DFT results

Within r2SCAN, Ba<sub>2</sub>FeO<sub>4</sub> (barium iron oxide) (C2/m) is found to have an E<sub>form</sub> of -2.33 eV atom⁻¹. Within r2SCAN, Eu<sub>2</sub>OsH<sub>6</sub> (europium osmium hydride) (P6<sub>3</sub>mc) is found to have a largest atomic magnetic moment of 6.78 Bohr magnetons, a μ<sub>0M</sub> of 1.60 T and an energy gain of the FM state over the most stable alternative spin configuration of 14 meV per magnetic atom. Within r2SCAN+rVV10, C3 N4 (P1) is found to have a volume of 10.3 Å^3/atom. Within r2SCAN, intermetallic Co<sub>2</sub>Ni<sub>3</sub>Zn<sub>5</sub> (C222<sub>1</sub>) is found to have an E<sub>form</sub> of -0.09 eV atom⁻¹. intermetallic MgMnIrSn (F-43m) was studied in r2SCAN, where its largest atomic magnetic moment equals 3.90 Bohr magnetons, its μ<sub>0M</sub> equals 0.71 T, its absolute value of the spin polarization at E<sub>F</sub> equals 97 % and its energy gain of the FM state over the most stable alternative spin configuration equals 38 meV per magnetic atom. Within r2SCAN, Be1 O8 P2 Ti1 (C2) is found to have a net magnetic moment μ of 0.00 μB/atom. K<sub>4</sub>Cu<sub>4</sub>Co<sub>3</sub>S<sub>8</sub> (potassium copper cobalt sulfide) (P1) was studied in r2SCAN, where its volume equals 20.0 Å^3/atom. Within PBEsol+DMFT at 600 K, paramagnetic, RbCr<sub>4</sub>O<sub>8</sub> (rubidium chromium oxide) (I4/m) is found to have an effective mass enhancement from dynamical mean-field theory of 5.8, a Sommerfeld coefficient γ per formula unit from DMFT of 111.1 mJ/(mol K²), a maximum root-mean-square z component of the instantaneous local moment in DMFT of 2.53 Bohr magnetons, a max. long-lived local moment m<sub>z</sub> (DMFT, PM phase) of 2.2 Bohr magnetons and a computed paramagnetic-phase band gap from dynamical mean-field theory of 0.0 eV.